Calculated properties

| formula | space group | theory | remark | result | measured |
|---|---|---|---|---|---|
| Ni2VSe4 | C2/m | DFT-r2SCAN | - | C44 45.0 GPa; C55 40.7 GPa; C66 51.2 GPa; C15 0.2 GPa; C25 2.8 GPa; C35 5.3 GPa | - |
| Cs2MnP4O12 | P21/c | r²SCAN+U | - | E_above_hull 0.0 meV/atom; ρ 3.51 g/cm3 | - |
| AgRhSe2 | R-3m | DFT-r2SCAN | - | compression modulus 81 GPa | - |
| InS | Pnnm | DFT-r2SCAN | - | me* 0.39 m_0 | electron mass = 0.4 m_e (orthorhombic) |
| Mn2NiGe | F-43m | DFT-r2SCAN | - | magnetization M 0.12 μB/atom | - |
| La3Ga2Si2 | C2/m | DFT-r2SCAN | - | average QTAIM charge of La 1.30 e; average QTAIM charge of Ga -0.74 e; average QTAIM charge of Si -1.21 e | - |
| Hf3Au2 | I4/mmm | DFT-r2SCAN | metallic, and in good metals electrons carry most of the heat | K/G 2.35; compressional wave velocity 3.67 km/s; shear sound velocity 1.91 km/s; mean sound speed 2.14 km/s; ΘD 235 K; minimal lattice thermal conductivity (k_min) 0.57 W/m-K | - |
| SrIrSiN | P4/nmm | DFT-r2SCAN | - | mean imaginary dielectric constant ε₂ due to interband transitions at wavelengths of 800 to 2500 nm 12 | - |